Relaxed structures from a DFT study of an adatom of Fe on free-standing monolayer 2H-MoTe2

They can include metastable forms and reference structures, such as a clean host or a free molecule. Learned potentials proposed many of the starting structures, and made any amorphous part.

A slab (FeMo36Te72, charge -1, net moment 3 μB), relaxed in HSE06:
109
Lattice="21.0747 0 0 -10.5374 18.2512 0 0 0 20" pbc="T T F"
Te 17.542 2.117 7.44
Te 10.604 14.133 7.44
Te 3.494 2.017 7.514
Te 7.014 2.024 7.509
Te 10.538 2.026 7.505
Te 14.054 2.042 7.506
Te -1.764 5.105 7.502
Te 1.753 5.069 7.511
Te 5.26 5.062 7.509
Te 8.775 5.067 7.496
Te 12.29 5.076 7.495
Te 15.8 5.098 7.509
Te -3.508 8.13 7.492
Te 0.001 8.116 7.504
Te 3.511 8.112 7.496
Te 7.023 8.113 7.505
Te 10.541 8.106 7.495
Te 14.057 8.116 7.49
Te -5.251 11.148 7.492
Te 8.795 11.15 7.506
Te 12.315 11.134 7.509
Te -1.751 11.157 7.494
Te 1.756 11.151 7.504
Te 5.267 11.158 7.501
Te -6.998 14.171 7.502
Te -3.508 14.194 7.504
Te -0.002 14.196 7.504
Te 3.483 14.179 7.465
Te -5.271 17.234 7.511
Te -1.757 17.236 7.496
Te 1.759 17.233 7.501
Te -0.036 2.038 7.553
Te 7.039 14.206 7.555
Te -8.791 17.201 7.553
Te 5.285 17.244 7.554
Te 8.738 17.213 7.597
Mo 0.012 0.008 9.314
Mo 3.539 0.006 9.31
Mo 14.019 0.021 9.29
Mo 17.519 0.229 9.307
Mo 5.254 3.034 9.298
Mo 8.776 3.043 9.286
Mo 1.775 3.062 9.31
Mo 12.293 3.057 9.285
Mo 15.812 3.074 9.296
Mo 19.226 3.11 9.303
Mo -3.513 6.125 9.29
Mo 0 6.095 9.297
Mo 3.509 6.094 9.291
Mo 7.024 6.079 9.286
Mo 10.532 6.081 9.283
Mo 14.037 6.105 9.284
Mo -5.262 9.129 9.284
Mo -1.757 9.138 9.287
Mo 1.759 9.123 9.287
Mo 5.257 9.126 9.285
Mo 8.794 9.118 9.285
Mo 12.305 9.104 9.284
Mo -6.989 12.147 9.29
Mo 7.028 12.13 9.29
Mo -3.502 12.161 9.287
Mo -0.005 12.165 9.286
Mo 3.503 12.177 9.289
Mo 10.568 12.157 9.296
Mo 8.958 15.057 9.307
Mo 12.307 15.095 9.303
Mo -5.259 15.204 9.297
Mo -1.757 15.213 9.287
Mo 1.759 15.196 9.289
Mo 5.168 15.151 9.299
Mo -3.505 18.242 9.291
Mo -0.005 18.241 9.285
Te 7.028 14.183 11.043
Te 5.259 17.246 11.043
Te 8.689 17.184 11.009
Te 3.512 2.027 11.099
Te 7.026 2.025 11.073
Te 10.538 2.027 11.064
Te 14.043 2.044 11.073
Te -0.037 2.093 11.064
Te -1.772 5.124 11.09
Te 1.761 5.093 11.086
Te 5.267 5.072 11.073
Te 8.779 5.068 11.072
Te 12.288 5.077 11.072
Te 15.793 5.107 11.07
Te -3.511 8.135 11.08
Te 0 8.126 11.076
Te 3.513 8.118 11.079
Te 7.024 8.113 11.065
Te 10.541 8.103 11.072
Te 14.057 8.116 11.078
Te -5.248 11.143 11.081
Te 8.792 11.14 11.073
Te 12.32 11.124 11.07
Te -1.75 11.157 11.079
Te 1.754 11.151 11.071
Te 5.264 11.152 11.074
Te -6.985 14.154 11.09
Te -3.5 14.189 11.076
Te -0.003 14.195 11.071
Te 3.474 14.173 11.12
Te -8.744 17.172 11.064
Te -5.247 17.229 11.086
Te -1.75 17.235 11.079
Te 1.753 17.234 11.074
Te 17.527 2.131 11.168
Te 10.609 14.113 11.168
Fe 10.494 18.226 12.56

A slab (FeMo36Te72, charge -2, net moment 4 μB), relaxed in r2SCAN+rVV10:
109
Lattice="21.2375 0 0 -10.6187 18.3922 0 0 0 20" pbc="T T F"
Te 10.621 2.044 7.609
Te 3.537 2.096 7.608
Te 7.063 2.055 7.631
Te 14.181 2.055 7.627
Te 17.709 2.095 7.599
Te 5.308 5.123 7.632
Te 8.848 5.117 7.61
Te 12.394 5.117 7.608
Te 15.936 5.125 7.624
Te -3.528 8.178 7.616
Te 0.005 8.164 7.627
Te 3.537 8.176 7.62
Te 7.078 8.186 7.618
Te 10.621 8.179 7.613
Te 14.167 8.187 7.613
Te -5.3 11.245 7.619
Te -1.764 11.232 7.618
Te 1.771 11.232 7.621
Te 5.308 11.244 7.624
Te 8.859 11.242 7.646
Te 12.387 11.24 7.641
Te 10.622 14.248 7.568
Te -3.522 14.292 7.601
Te 0.003 14.299 7.618
Te 3.528 14.29 7.601
Te -1.772 17.365 7.61
Te 1.778 17.364 7.61
Te -1.755 5.094 7.66
Te 1.765 5.093 7.665
Te -7.082 14.317 7.687
Te 7.089 14.314 7.689
Te -5.325 17.366 7.669
Te 5.331 17.364 7.665
Te 0.006 1.969 7.77
Te -8.841 17.347 7.813
Te 8.85 17.341 7.813
Mo 7.107 0.007 9.413
Mo 14.139 0.007 9.409
Mo 5.291 3.091 9.437
Mo 8.854 3.077 9.402
Mo 12.391 3.076 9.399
Mo 15.955 3.095 9.428
Mo 0.003 6.147 9.445
Mo 7.088 6.146 9.41
Mo 10.622 6.133 9.401
Mo 14.158 6.146 9.405
Mo -3.54 6.153 9.421
Mo 3.547 6.153 9.427
Mo -5.294 9.198 9.408
Mo -1.762 9.194 9.415
Mo 1.769 9.193 9.418
Mo 5.302 9.198 9.414
Mo 8.853 9.182 9.416
Mo 12.393 9.182 9.413
Mo 7.067 12.227 9.431
Mo 14.177 12.225 9.427
Mo -3.52 12.265 9.414
Mo 0.002 12.253 9.409
Mo 3.527 12.265 9.416
Mo -5.225 15.286 9.441
Mo -1.769 15.313 9.408
Mo 1.775 15.312 9.407
Mo 5.232 15.286 9.441
Mo 0.003 18.385 9.396
Mo 3.624 0.178 9.466
Mo 17.616 0.179 9.459
Mo 1.837 3.07 9.479
Mo 19.408 3.07 9.471
Mo 10.627 12.274 9.452
Mo 8.977 15.142 9.49
Mo 12.264 15.149 9.485
Mo 10.623 18.371 9.615
Te 10.624 2.042 11.185
Te 7.094 2.054 11.199
Te 14.154 2.056 11.193
Te -1.784 5.146 11.23
Te 1.788 5.148 11.235
Te 5.327 5.14 11.215
Te 8.857 5.113 11.197
Te 12.391 5.113 11.193
Te 15.918 5.14 11.209
Te -3.535 8.189 11.212
Te 0.002 8.192 11.225
Te 3.542 8.19 11.217
Te 7.078 8.181 11.207
Te 10.624 8.165 11.204
Te 14.169 8.18 11.202
Te -5.286 11.23 11.211
Te -1.76 11.236 11.206
Te 1.765 11.237 11.207
Te 5.293 11.231 11.215
Te 8.845 11.214 11.218
Te 12.404 11.211 11.217
Te -7.037 14.259 11.214
Te -3.492 14.282 11.241
Te 0.003 14.301 11.197
Te 3.498 14.283 11.241
Te 7.04 14.264 11.22
Te -5.253 17.367 11.21
Te -1.753 17.367 11.198
Te 1.763 17.368 11.195
Te 5.262 17.367 11.207
Te 3.583 2.116 11.326
Te 17.66 2.116 11.318
Te -0.004 2.164 11.34
Te -8.637 17.254 11.266
Te 8.648 17.264 11.253
Te 10.624 14.202 11.4
Fe 10.621 18.295 12.432

A slab (FeMo36Te72, charge -2, net moment 2 μB), relaxed in r2SCAN+rVV10:
109
Lattice="21.2375 0 0 -10.6187 18.3922 0 0 0 20" pbc="T T F"
Te 10.619 2.04 7.638
Te 3.532 2.091 7.631
Te 17.705 2.093 7.628
Te 8.846 5.113 7.636
Te 12.391 5.113 7.635
Te -3.533 8.176 7.64
Te 0 8.164 7.65
Te 3.533 8.175 7.642
Te 7.075 8.183 7.641
Te 10.618 8.174 7.637
Te 14.162 8.183 7.642
Te -5.304 11.242 7.642
Te -1.768 11.231 7.646
Te 1.768 11.231 7.645
Te 5.304 11.242 7.644
Te 10.618 14.242 7.581
Te -3.524 14.289 7.624
Te 0 14.297 7.644
Te 3.523 14.288 7.625
Te -1.776 17.361 7.639
Te 1.776 17.361 7.638
Te 7.06 2.052 7.657
Te 14.177 2.052 7.656
Te -1.761 5.094 7.685
Te 1.761 5.093 7.686
Te 5.305 5.119 7.655
Te 15.932 5.12 7.654
Te 8.856 11.238 7.668
Te 12.382 11.238 7.667
Te -7.087 14.317 7.717
Te 7.086 14.314 7.715
Te -5.33 17.364 7.695
Te 5.331 17.363 7.697
Te 0 1.971 7.794
Te -8.847 17.339 7.833
Te 8.847 17.338 7.834
Mo 7.102 0.007 9.439
Mo 14.135 0.006 9.438
Mo 8.85 3.073 9.428
Mo 12.387 3.074 9.428
Mo 7.083 6.143 9.434
Mo 10.619 6.131 9.428
Mo 14.153 6.142 9.433
Mo -3.544 6.153 9.447
Mo 3.543 6.152 9.448
Mo -5.296 9.198 9.434
Mo -1.766 9.191 9.44
Mo 1.765 9.191 9.44
Mo 5.298 9.197 9.435
Mo 8.851 9.178 9.439
Mo 12.385 9.18 9.438
Mo -3.527 12.264 9.439
Mo 0 12.252 9.435
Mo 3.525 12.263 9.44
Mo -1.772 15.308 9.435
Mo 1.772 15.309 9.435
Mo 0.001 18.381 9.425
Mo 3.612 0.172 9.491
Mo 17.627 0.177 9.49
Mo 1.835 3.072 9.5
Mo 5.286 3.088 9.46
Mo 15.952 3.088 9.459
Mo 19.4 3.072 9.498
Mo 0.001 6.147 9.468
Mo 7.064 12.22 9.451
Mo 14.174 12.219 9.451
Mo 10.62 12.278 9.476
Mo 8.989 15.138 9.508
Mo 12.245 15.141 9.507
Mo -5.222 15.285 9.466
Mo 5.224 15.28 9.466
Mo 10.62 18.369 9.633
Te 10.619 2.039 11.213
Te 7.088 2.053 11.225
Te 14.15 2.053 11.224
Te 5.322 5.137 11.237
Te 8.852 5.111 11.222
Te 12.386 5.111 11.222
Te 15.915 5.138 11.236
Te -3.539 8.188 11.238
Te 0 8.191 11.248
Te 3.539 8.188 11.239
Te 7.074 8.178 11.229
Te 10.619 8.162 11.231
Te 14.164 8.179 11.227
Te -5.292 11.228 11.238
Te -1.764 11.234 11.229
Te 1.763 11.234 11.231
Te 5.291 11.228 11.238
Te 8.841 11.211 11.24
Te 12.398 11.211 11.241
Te -7.044 14.26 11.232
Te 0 14.298 11.225
Te 7.043 14.258 11.235
Te -5.26 17.366 11.234
Te -1.759 17.363 11.224
Te 1.76 17.364 11.224
Te 5.262 17.365 11.231
Te 3.576 2.112 11.347
Te 17.661 2.114 11.348
Te -1.787 5.149 11.255
Te 1.786 5.149 11.256
Te -3.495 14.278 11.269
Te 3.495 14.278 11.269
Te -8.643 17.25 11.293
Te 8.643 17.251 11.29
Te -0.002 2.169 11.356
Te 10.618 14.201 11.433
Fe 10.618 18.301 12.419

A slab (FeMo36Te72, charge -2, net moment 4 μB), relaxed in r2SCAN+rVV10:
109
Lattice="21.2375 0 0 -10.6187 18.3922 0 0 0 20" pbc="T T F"
Te 3.52 2.033 7.72
Te 7.064 2.043 7.694
Te 10.622 2.044 7.676
Te 14.177 2.056 7.701
Te 17.696 2.098 7.666
Te -1.768 5.104 7.722
Te 1.76 5.089 7.716
Te 5.301 5.097 7.695
Te 8.845 5.107 7.677
Te 12.39 5.112 7.674
Te 15.929 5.121 7.692
Te -3.535 8.182 7.675
Te -0.002 8.168 7.683
Te 3.535 8.174 7.68
Te 7.08 8.177 7.675
Te 10.622 8.175 7.675
Te 14.164 8.178 7.672
Te -5.301 11.241 7.676
Te -1.772 11.239 7.678
Te 1.764 11.236 7.679
Te 5.306 11.246 7.683
Te 12.399 11.235 7.692
Te 8.868 11.25 7.701
Te -7.084 14.31 7.723
Te -3.546 14.307 7.682
Te -0.007 14.303 7.68
Te 3.52 14.294 7.661
Te 7.085 14.322 7.74
Te 10.663 14.277 7.667
Te -5.332 17.373 7.716
Te -1.773 17.368 7.679
Te 1.773 17.365 7.682
Te 5.328 17.368 7.741
Te -0.022 1.998 7.822
Te -8.9 17.375 7.821
Te 8.831 17.36 7.884
Mo 3.562 0.028 9.534
Mo 10.616 0.001 9.467
Mo 14.131 0.008 9.481
Mo 17.613 0.19 9.534
Mo 1.805 3.073 9.534
Mo 5.296 3.058 9.5
Mo 8.852 3.064 9.47
Mo 12.383 3.076 9.47
Mo 15.954 3.094 9.501
Mo 19.394 3.083 9.533
Mo 3.541 6.143 9.481
Mo 7.08 6.135 9.47
Mo 10.619 6.131 9.465
Mo 14.151 6.147 9.471
Mo -3.55 6.164 9.482
Mo 0.002 6.152 9.5
Mo -5.304 9.199 9.469
Mo -1.767 9.199 9.473
Mo 1.76 9.195 9.472
Mo 5.309 9.193 9.467
Mo 8.854 9.186 9.47
Mo 12.399 9.183 9.471
Mo -7.057 12.236 9.483
Mo 7.073 12.235 9.481
Mo -3.536 12.263 9.473
Mo -0.006 12.258 9.469
Mo 3.519 12.27 9.473
Mo 10.657 12.27 9.502
Mo 8.968 15.158 9.535
Mo -5.29 15.318 9.5
Mo -1.777 15.32 9.472
Mo 1.767 15.307 9.473
Mo 5.225 15.277 9.502
Mo 12.365 15.256 9.534
Mo -3.529 18.389 9.48
Mo 0.009 0.005 9.653
Te 7.091 2.044 11.27
Te 10.621 2.043 11.26
Te 3.556 2.054 11.335
Te 14.15 2.056 11.265
Te 1.787 5.149 11.292
Te 5.315 5.12 11.27
Te 8.85 5.11 11.258
Te 12.385 5.115 11.261
Te 15.915 5.144 11.275
Te -1.791 5.161 11.287
Te -3.54 8.197 11.272
Te -0.002 8.195 11.28
Te 3.541 8.188 11.265
Te 7.079 8.177 11.261
Te 10.621 8.168 11.261
Te 14.164 8.178 11.266
Te -5.291 11.229 11.272
Te -1.768 11.241 11.265
Te 1.761 11.237 11.263
Te 5.296 11.233 11.263
Te 8.856 11.227 11.265
Te 12.412 11.211 11.276
Te -7.045 14.261 11.287
Te -3.523 14.294 11.28
Te -0.007 14.3 11.263
Te 3.494 14.279 11.304
Te 7.046 14.266 11.273
Te 8.638 17.249 11.341
Te -5.267 17.366 11.291
Te -1.758 17.366 11.265
Te 1.757 17.364 11.263
Te 5.259 17.362 11.271
Te 17.662 2.122 11.391
Te -0.013 2.223 11.431
Te 10.668 14.235 11.391
Te -8.701 17.27 11.431
Fe 10.569 18.365 12.339

A slab (FeMo36Te72, charge -2, net moment 4 μB), relaxed in r2SCAN+rVV10:
109
Lattice="21.2375 0 0 -10.6187 18.3922 0 0 0 20" pbc="T T F"
Te 17.683 2.103 7.434
Te 10.665 14.261 7.432
Te -0.022 2.022 7.537
Te 3.525 2.034 7.494
Te 7.07 2.04 7.488
Te 10.621 2.04 7.479
Te 14.169 2.052 7.493
Te -1.769 5.11 7.512
Te 1.762 5.099 7.502
Te 5.303 5.101 7.488
Te 8.846 5.106 7.477
Te 12.389 5.11 7.476
Te 15.926 5.125 7.484
Te -3.535 8.182 7.478
Te -0.001 8.176 7.479
Te 3.535 8.174 7.484
Te 7.078 8.176 7.48
Te 10.621 8.172 7.476
Te 14.164 8.177 7.475
Te -5.3 11.238 7.478
Te -1.77 11.238 7.483
Te 1.765 11.236 7.484
Te 5.307 11.245 7.486
Te 8.862 11.243 7.493
Te 12.402 11.228 7.486
Te -7.077 14.304 7.511
Te -3.538 14.301 7.479
Te -0.006 14.301 7.484
Te 3.515 14.29 7.46
Te 7.086 14.318 7.528
Te -8.879 17.361 7.539
Te -5.321 17.367 7.501
Te -1.771 17.365 7.484
Te 1.774 17.364 7.488
Te 5.322 17.369 7.526
Te 8.81 17.348 7.6
Mo 0.006 0.005 9.339
Mo 3.544 0.015 9.299
Mo 10.615 -0.001 9.272
Mo 14.141 0.012 9.279
Mo 17.634 0.189 9.301
Mo 1.785 3.06 9.299
Mo 5.298 3.058 9.283
Mo 8.851 3.064 9.27
Mo 12.385 3.073 9.271
Mo 15.948 3.092 9.284
Mo 19.399 3.06 9.299
Mo 3.541 6.135 9.278
Mo 7.08 6.131 9.271
Mo 10.618 6.13 9.267
Mo 14.152 6.143 9.271
Mo -3.551 6.155 9.278
Mo 0.004 6.157 9.288
Mo -5.305 9.198 9.272
Mo -1.765 9.197 9.276
Mo 1.76 9.194 9.276
Mo 5.308 9.193 9.272
Mo 8.855 9.188 9.271
Mo 12.397 9.183 9.271
Mo -7.062 12.238 9.278
Mo 7.081 12.238 9.279
Mo -3.536 12.263 9.276
Mo -0.005 12.258 9.275
Mo 3.523 12.269 9.277
Mo 10.652 12.265 9.284
Mo 8.986 15.178 9.301
Mo -5.285 15.316 9.288
Mo -1.776 15.317 9.276
Mo 1.768 15.305 9.277
Mo 5.226 15.28 9.291
Mo 12.35 15.268 9.299
Mo -3.535 18.388 9.278
Te 8.752 17.314 11.033
Te 3.545 2.045 11.101
Te 7.082 2.043 11.065
Te 10.62 2.042 11.062
Te -0.02 2.094 11.111
Te 14.156 2.056 11.063
Te -1.78 5.133 11.065
Te 1.774 5.123 11.075
Te 5.312 5.11 11.066
Te 8.849 5.108 11.061
Te 12.385 5.112 11.062
Te 15.917 5.135 11.071
Te -3.539 8.187 11.071
Te -0.001 8.188 11.081
Te 3.539 8.179 11.066
Te 7.08 8.175 11.062
Te 10.621 8.168 11.063
Te 14.163 8.176 11.067
Te -5.297 11.232 11.072
Te -1.769 11.239 11.068
Te 1.764 11.236 11.067
Te 5.304 11.238 11.064
Te 8.859 11.231 11.063
Te 12.406 11.216 11.069
Te -7.062 14.283 11.066
Te -3.528 14.295 11.08
Te -0.007 14.3 11.068
Te 3.502 14.282 11.103
Te 7.069 14.293 11.053
Te -8.816 17.327 11.109
Te -5.294 17.365 11.075
Te -1.766 17.366 11.065
Te 1.766 17.365 11.063
Te 5.292 17.367 11.056
Te 17.664 2.116 11.166
Te 10.666 14.238 11.167
Fe 10.57 18.364 12.568

A slab (FeMo36Te72, charge -2, net moment 2 μB), relaxed in HSE06:
109
Lattice="21.0747 0 0 -10.5374 18.2512 0 0 0 20" pbc="T T F"
Te 17.556 2.119 7.41
Te 10.614 14.144 7.41
Te 3.444 14.156 7.411
Te -0.024 2.026 7.539
Te 3.501 2.021 7.498
Te 7.022 2.027 7.49
Te 10.55 2.021 7.487
Te 14.07 2.029 7.488
Te -1.756 5.097 7.487
Te 1.756 5.068 7.494
Te 5.266 5.068 7.49
Te 8.782 5.07 7.477
Te 12.297 5.073 7.475
Te 15.805 5.091 7.491
Te -3.511 8.125 7.472
Te -0.005 8.113 7.481
Te 3.51 8.116 7.478
Te 7.026 8.126 7.487
Te 10.542 8.113 7.475
Te 14.058 8.116 7.469
Te -5.256 11.148 7.472
Te 1.741 11.143 7.484
Te 12.312 11.142 7.49
Te -1.762 11.15 7.472
Te 5.26 11.172 7.486
Te 8.792 11.171 7.489
Te -7.001 14.182 7.488
Te -3.514 14.191 7.481
Te -0.017 14.188 7.484
Te -8.795 17.218 7.539
Te -5.27 17.238 7.494
Te -1.754 17.233 7.478
Te 1.768 17.22 7.486
Te 7.032 14.245 7.567
Te 5.316 17.22 7.568
Te 8.752 17.22 7.586
Mo 0.009 0.005 9.316
Mo 3.541 0.011 9.292
Mo 14.029 0.012 9.27
Mo 17.55 0.256 9.291
Mo 5.264 3.039 9.278
Mo 8.786 3.044 9.264
Mo 1.78 3.061 9.292
Mo 12.306 3.055 9.264
Mo 15.832 3.068 9.276
Mo 19.243 3.099 9.285
Mo -3.51 6.122 9.269
Mo 0.004 6.099 9.277
Mo 3.512 6.096 9.271
Mo 7.029 6.087 9.264
Mo 10.539 6.085 9.261
Mo 14.041 6.105 9.263
Mo -5.263 9.129 9.263
Mo -1.762 9.133 9.266
Mo 1.748 9.116 9.267
Mo 5.254 9.134 9.264
Mo 8.798 9.13 9.264
Mo 12.307 9.107 9.263
Mo -6.991 12.15 9.269
Mo 7.024 12.144 9.27
Mo -3.509 12.159 9.266
Mo -0.022 12.155 9.265
Mo 3.472 12.18 9.268
Mo 10.574 12.176 9.276
Mo 5.076 15.098 9.283
Mo 8.996 15.07 9.291
Mo 12.305 15.116 9.285
Mo -5.253 15.205 9.278
Mo -1.768 15.207 9.267
Mo 1.747 15.168 9.268
Mo -3.502 18.245 9.271
Mo 0 18.235 9.265
Te 10.551 2.023 11.041
Te 8.785 5.072 11.048
Te 12.294 5.075 11.05
Te 15.798 5.101 11.046
Te 7.027 8.126 11.041
Te 10.542 8.11 11.05
Te 1.738 11.142 11.05
Te 12.317 11.131 11.047
Te 5.257 11.166 11.048
Te -0.019 14.185 11.05
Te 7.017 14.22 10.996
Te 1.761 17.221 11.048
Te 5.286 17.219 10.996
Te 8.693 17.186 10.998
Te 3.521 2.033 11.081
Te 7.035 2.028 11.051
Te 14.058 2.031 11.051
Te -0.026 2.091 11.066
Te -1.765 5.118 11.066
Te 1.764 5.094 11.066
Te 5.274 5.079 11.051
Te -3.514 8.13 11.059
Te -0.005 8.123 11.059
Te 3.513 8.122 11.056
Te 14.057 8.116 11.056
Te -5.253 11.143 11.059
Te -1.762 11.151 11.059
Te 8.788 11.16 11.051
Te 3.431 14.148 11.136
Te -6.987 14.164 11.066
Te -3.505 14.185 11.059
Te -8.739 17.183 11.066
Te -5.244 17.232 11.066
Te -1.747 17.232 11.056
Te 17.541 2.137 11.165
Te 10.622 14.122 11.164
Fe 10.488 18.224 12.59

A slab (FeMo36Te72, net moment 2 μB), relaxed in HSE06:
109
Lattice="21.0747 0 0 -10.5374 18.2512 0 0 0 20" pbc="T T F"
Te -1.756 5.223 8.109
Te -8.644 17.161 8.104
Te 5.136 17.162 8.104
Te 3.534 2.013 8.213
Te 7.037 2.03 8.206
Te 10.526 2.03 8.205
Te 14.03 2.013 8.212
Te 1.753 5.096 8.214
Te 5.266 5.068 8.224
Te 8.782 5.074 8.211
Te 12.298 5.068 8.225
Te 15.81 5.096 8.213
Te -3.523 8.149 8.219
Te 0.01 8.149 8.219
Te 3.519 8.121 8.206
Te 7.028 8.11 8.209
Te 10.535 8.11 8.209
Te 14.044 8.12 8.207
Te 5.263 11.143 8.202
Te 12.301 11.142 8.204
Te -5.26 11.155 8.202
Te -1.756 11.165 8.205
Te 1.749 11.157 8.201
Te 8.782 11.157 8.22
Te -6.993 14.166 8.216
Te -3.499 14.188 8.203
Te -0.012 14.189 8.202
Te 3.482 14.168 8.214
Te 7 14.186 8.206
Te 10.565 14.184 8.207
Te -5.228 17.227 8.216
Te -1.756 17.231 8.202
Te 1.717 17.228 8.215
Te 0.034 2.047 8.276
Te 17.533 2.047 8.278
Te 8.785 17.2 8.276
Mo 7.052 0.005 9.999
Mo 10.511 0.006 9.998
Fe 19.32 1.013 9.991
Mo 5.284 3.023 10
Mo 8.782 3.046 10
Mo 12.279 3.021 10
Mo 1.823 3.08 10.001
Mo 15.741 3.08 10
Mo -1.754 3.389 10.002
Mo -3.484 6.119 10.002
Mo -0.029 6.119 10.002
Mo 3.503 6.107 10.001
Mo 7.029 6.087 9.999
Mo 10.534 6.087 9.999
Mo 14.061 6.106 10.001
Mo 1.773 9.147 9.999
Mo 5.274 9.125 9.997
Mo 8.782 9.122 9.997
Mo 12.289 9.124 9.998
Mo 15.79 9.146 10
Mo -1.756 9.157 10.001
Mo 3.503 12.143 9.996
Mo 14.062 12.141 9.998
Mo -3.508 12.169 9.999
Mo -0.003 12.171 9.998
Mo 7 12.166 9.995
Mo 10.563 12.166 9.995
Mo 8.783 15.129 9.995
Mo -8.734 15.216 9.997
Mo -5.238 15.194 9.998
Mo -1.755 15.205 9.998
Mo 1.727 15.194 9.996
Mo 5.223 15.217 9.995
Mo -10.232 18.077 9.999
Mo 6.726 18.075 9.998
Mo -7.005 18.207 9.999
Mo 3.496 18.208 9.998
Te 0.032 2.044 11.722
Te 17.533 2.043 11.721
Te 8.784 17.198 11.716
Te 3.535 2.012 11.787
Te 7.037 2.029 11.793
Te 10.526 2.029 11.793
Te 14.029 2.011 11.787
Te 1.754 5.096 11.789
Te 5.267 5.069 11.776
Te 8.782 5.074 11.788
Te 12.297 5.068 11.776
Te 15.809 5.094 11.789
Te 3.521 8.123 11.792
Te 7.029 8.112 11.787
Te 10.534 8.112 11.788
Te 14.042 8.122 11.793
Te -3.523 8.15 11.783
Te 0.012 8.151 11.783
Te 5.264 11.145 11.789
Te 12.299 11.144 11.79
Te -5.262 11.157 11.796
Te -1.755 11.168 11.794
Te 1.751 11.159 11.794
Te 8.781 11.159 11.771
Te -6.994 14.166 11.779
Te -3.499 14.188 11.793
Te -0.011 14.189 11.793
Te 3.484 14.168 11.777
Te 7.001 14.185 11.783
Te 10.563 14.184 11.783
Te -5.227 17.226 11.781
Te -1.756 17.23 11.794
Te 1.717 17.227 11.779
Te -1.756 5.223 11.896
Te -8.645 17.158 11.892
Te 5.136 17.159 11.891

A slab (FeMo36Te72, net moment 2 μB), relaxed in HSE06:
109
Lattice="21.0747 0 0 -10.5374 18.2512 0 0 0 20" pbc="T T F"
Te 3.532 2.044 7.513
Te 7.038 2.02 7.507
Te 10.546 2.028 7.493
Te 14.049 2.028 7.503
Te 17.554 2.016 7.522
Te -1.759 5.063 7.508
Te 1.764 5.094 7.483
Te 5.273 5.075 7.503
Te 8.785 5.071 7.492
Te 12.296 5.072 7.495
Te 15.808 5.064 7.509
Te -3.515 8.113 7.495
Te -0.001 8.105 7.505
Te 3.516 8.118 7.489
Te 7.031 8.116 7.493
Te 10.54 8.115 7.492
Te 14.048 8.114 7.493
Te 5.264 11.15 7.49
Te -5.27 11.155 7.491
Te -1.755 11.15 7.489
Te 1.755 11.151 7.492
Te 8.783 11.157 7.499
Te 12.29 11.167 7.512
Te -7.029 14.209 7.504
Te -3.513 14.194 7.509
Te 0.004 14.189 7.49
Te 3.511 14.191 7.498
Te 7.016 14.182 7.518
Te 10.53 14.209 7.513
Te -5.214 17.224 7.461
Te -1.734 17.23 7.488
Te 1.754 17.23 7.493
Te 5.245 17.233 7.512
Te 8.717 17.209 7.504
Te 0.012 2.021 7.583
Te -8.779 17.29 7.61
Mo 3.689 0.013 9.303
Mo 8.797 3.043 9.281
Mo 12.295 3.045 9.285
Mo 15.798 3.034 9.301
Mo 1.818 3.128 9.309
Mo 5.293 3.052 9.292
Mo 19.273 3.063 9.316
Mo -3.511 6.094 9.29
Mo 0.005 6.075 9.295
Mo 3.509 6.106 9.286
Mo 7.034 6.093 9.28
Mo 10.539 6.088 9.28
Mo 14.047 6.09 9.284
Mo -5.273 9.129 9.281
Mo -1.761 9.129 9.282
Mo 1.762 9.128 9.281
Mo 5.269 9.129 9.279
Mo 8.787 9.129 9.282
Mo 12.294 9.125 9.283
Mo 7.014 12.144 9.289
Mo -7.009 12.176 9.288
Mo -3.51 12.154 9.281
Mo -0.001 12.163 9.28
Mo 3.511 12.162 9.283
Mo 10.523 12.18 9.298
Mo -5.27 15.225 9.293
Mo -1.739 15.209 9.282
Mo 1.754 15.202 9.284
Mo 5.253 15.203 9.298
Mo 8.765 15.188 9.317
Mo 12.292 15.165 9.313
Mo -3.479 18.222 9.287
Mo 0.009 18.248 9.281
Mo 3.489 18.249 9.292
Mo 6.978 18.241 9.32
Mo 10.376 18.2 9.337
Te -8.714 17.252 11.014
Te 7.05 2.021 11.065
Te 10.543 2.028 11.07
Te 14.033 2.028 11.081
Te 17.537 2.029 11.101
Te 0.012 2.099 11.051
Te 3.555 2.052 11.09
Te -1.768 5.096 11.089
Te 1.776 5.123 11.107
Te 5.28 5.086 11.067
Te 8.786 5.072 11.067
Te 12.291 5.075 11.069
Te 15.8 5.078 11.073
Te -3.517 8.123 11.072
Te -0.001 8.118 11.066
Te 3.518 8.126 11.073
Te 7.029 8.115 11.067
Te 10.54 8.112 11.069
Te 14.049 8.116 11.071
Te 5.258 11.141 11.076
Te 8.776 11.143 11.079
Te -5.263 11.15 11.074
Te -1.754 11.152 11.072
Te 1.753 11.151 11.069
Te 12.298 11.155 11.066
Te -7.007 14.186 11.089
Te -3.502 14.188 11.06
Te 0.002 14.186 11.072
Te 3.498 14.182 11.077
Te 6.994 14.154 11.083
Te 10.534 14.186 11.103
Te -5.189 17.218 11.127
Te -1.728 17.228 11.077
Te 1.743 17.227 11.077
Te 5.209 17.226 11.092
Te 8.649 17.167 11.138
Fe -10.529 18.247 12.539
